Computed values

hexagonal Ti₅Si₃ (pentatitanium trisilicide) (space group P6₃/mcm), Cr diffusing by the vacancy mechanism, on Ti's site, paired with a vacancy of Ti, rich limits set by the pure elements or spontaneous vacancies, ignoring other compounds by RPBE on r2SCAN geometries (remark: the same calculation in r2SCAN missed its lab check; diffusion in real samples may be far faster) => activation energy for diffusion including vacancy formation in the titanium-rich limit 5.52 eV, activation energy for diffusion including vacancy formation in the silicon-rich limit 4.32 eV
one P atom on free-standing monolayer h-BN with a single-ring six-atom nanopore by r2SCAN+rVV10 (remark: not checked against measurements; roughly relaxed, and needn't be a minimum or a saddle) => energy at the narrowest point of the widest pore, relative to the free atom -1.79 eV
alpha-cristobalite SiO₂ (101) surface carrying 4.9 × 10¹⁴ single silanols/cm², band of the bend of OH bonded to Si (mixed with the Si-O stretch of OH bonded to Si; motion of the slab's own bonds; the lower in wavenumber of 2 such; 4 modes per cell) at the reacting site before the step Ge-O-H* + HfCl4 → Ge-O-HfCl3* + HCl (earlier: GeCl4 binds at O-H and loses Cl as HCl, then H2O replaces the grafted group's Cl with OH, releasing HCl (three times)), 1.6 nm² cell by rev-vdW-DF2 (remark: not checked against measurements) => IR intensity per cell with the field normal to the surface 48 km/mol
MgO (magnesium oxide), vacancy–Ga complex (V_Mg–Ga_Mg), charge 0, spin 1/2, about Cs symmetry, nucleus: O with 6 Mg at 2.08 to 2.14 Å, 2.93 Å from the atom with the most spin by HSE (remark: HSE06, which gave the structure, may spread the hole too far) => smallest-magnitude principal value of the ¹⁷O hyperfine tensor 3.00 MHz, principal component of A(¹⁷O) with the second-largest magnitude 3.02 MHz, ¹⁷O principal hyperfine coupling constant (largest in magnitude) -14.0 MHz, A_iso^core(¹⁷O) 4.58 MHz
amorphous InGaO_x (In/Ga = 1/5), H atom (neighbours Ga at 1.59 Å (which has 3 O), In at 2.34 Å (5 O); nearest O at 2.57 and 2.63 Å) at interstitial H (charge -1; as H on metal; nearest metals Ga at 1.6 Å, In at 2.3 Å, Ga at 3.0 Å, In at 3.1 Å and Ga at 3.2 Å) by LAK on r2SCAN geometries (remark: such values missed their lab check, which had only other elements; a learned potential made the glass; usually not the lowest form at this charge) => ²H quadrupolar coupling constant (C_Q) 0.076 MHz, η (EFG) 0.10
gaseous SnMeBr, name: bromo(methyl)tin by binary-encounter-Bethe (BEB) theory on G0W0 levels//ωB97X-D3(BJ) (remark: not checked against measurements) => electron ionization (EI) cross-section peak energy 57 eV
N on Si's site near the interface of SiO2 on Si(001) (model 2), 8.3 Å into the Si from interface 1 by HSE (remark: one site in one model; this method missed its lab check) => thermodynamic charge-state transition energy (+1/0) from the top of the silicon valence band 0.38 eV, thermodynamic charge-state transition energy (0/-1) from the top of the silicon valence band 0.89 eV
metathesis reaction ScBr₃ + SiF₄ → ScBr₂F + SiBrF₃ in the gas phase by PBE0-D3(BJ)//ωB97X-D3(BJ) (remark: not checked against measurements) => molar reaction enthalpy Δ_rH at T = 298 K 43.3 kJ mol⁻¹
amorphous InGaZnO_x (In/Ga/Zn molar ratio 10/1/1), In atom (bonded to 6 O at 2.12 to 2.23 Å), defect-free, quenched sample 5 by r²SCAN (remark: such values missed their lab check, which had only other elements; a learned potential made the glass) => ¹¹⁵In quadrupolar coupling constant C_Q 110 MHz, η (EFG) 0.35
Ge(111) with a single hydrogen atom chemisorbed on each first-layer germanium atom, etch step (*Ge)GeH3 + *Ge-H → *Ge + *Ge + GeH4(g) (GeH4 leaving, with a neighbour's H; once the site has reacted with 2 H2), 1.25 nm² cell by r2SCAN+rVV10 (remark: so low a frequency is only rough) => lower bound on the imaginary frequency of the transition state 94 1/cm
the gas-phase dissociative ionization e⁻ + Sc(NEtMe)2(OH) → Sc(NEtMe)2⁺ (rearranged) + OH + 2 e⁻ by B2GP-PLYP-D3(BJ)//ωB97X-D3(BJ) (remark: not checked against measurements) => thermodynamic threshold energy at 0 K 10.36 eV
pristine InP(110) after adsorption of 6.1 HCl/nm², 1.47 nm² cell by r2SCAN+rVV10 (remark: a rebuilt layer, which a real surface needn't reach; this method missed its lab check on level shifts) => VBM of the upper half of the slab vs. vacuum -7.34 eV, lowest unoccupied eigenvalue of the upper half of the slab, aligned to the vacuum level -5.47 eV